Simulation summary

When MgAgTe2 (Amm2) is calculated with r2SCAN+rVV10, the volume-normalized absorption cross section of a small nanosphere in water (400–700 nm) is 17 μm²/μm³ and the volume-normalized absorption cross section of a small nanosphere in water (700–1350 nm) is 9.3 μm²/μm³.
When IrCo (Pmmn) is calculated with r2SCAN, the volume-normalized absorption cross section of a small nanosphere in water (400–700 nm) is 8.5 μm²/μm³ and the volume-normalized absorption cross section of a small nanosphere in water (700–1350 nm) is 2.7 μm²/μm³.
We ran r2SCAN on LaY4S6 (Cmcm) and found that its volume-normalized absorption cross section of a small nanosphere in water (400–700 nm) is 19 μm²/μm³ and its volume-normalized absorption cross section of a small nanosphere in water (700–1350 nm) is 21 μm²/μm³.
When Zr2CuAl (P4/mmm) is calculated with r2SCAN, the volume-normalized absorption cross section of a small nanosphere in water (400–700 nm) is 17 μm²/μm³ and the volume-normalized absorption cross section of a small nanosphere in water (700–1350 nm) is 4.6 μm²/μm³.
We ran r2SCAN+rVV10 on Bi6In5 (Immm) and found that its volume-normalized absorption cross section of a small nanosphere in water (400–700 nm) is 8.0 μm²/μm³ and its volume-normalized absorption cross section of a small nanosphere in water (700–1350 nm) is 2.3 μm²/μm³.
When Y2IrSb (Amm2) is calculated with r2SCAN, the volume-normalized absorption cross section of a small nanosphere in water (400–700 nm) is 14 μm²/μm³ and the volume-normalized absorption cross section of a small nanosphere in water (700–1350 nm) is 5.6 μm²/μm³.
We ran r2SCAN on Pt4Hf3Si4 (Immm) and found that its volume-normalized absorption cross section of a small nanosphere in water (400–700 nm) is 12 μm²/μm³ and its volume-normalized absorption cross section of a small nanosphere in water (700–1350 nm) is 4.5 μm²/μm³.
When AuCo2Ge4 (R-3m) is calculated with r2SCAN, the volume-normalized absorption cross section of a small nanosphere in water (400–700 nm) is 14 μm²/μm³ and the volume-normalized absorption cross section of a small nanosphere in water (700–1350 nm) is 5.5 μm²/μm³.
When Sn4Pt4La3 (Immm) is calculated with r2SCAN, the volume-normalized absorption cross section of a small nanosphere in water (400–700 nm) is 18 μm²/μm³ and the volume-normalized absorption cross section of a small nanosphere in water (700–1350 nm) is 8.7 μm²/μm³.
We ran r2SCAN on Pt5CaSb2 (Immm) and found that its volume-normalized absorption cross section of a small nanosphere in water (400–700 nm) is 21 μm²/μm³ and its volume-normalized absorption cross section of a small nanosphere in water (700–1350 nm) is 5.6 μm²/μm³.
We ran r2SCAN on Y6TeSe3S2 (C2/m) and found that its volume-normalized absorption cross section of a small nanosphere in water (400–700 nm) is 45 μm²/μm³ and its volume-normalized absorption cross section of a small nanosphere in water (700–1350 nm) is 7.2 μm²/μm³.
When Pd2La2SbAs (P-6m2) is calculated with r2SCAN, the volume-normalized absorption cross section of a small nanosphere in water (400–700 nm) is 14 μm²/μm³ and the volume-normalized absorption cross section of a small nanosphere in water (700–1350 nm) is 2.2 μm²/μm³.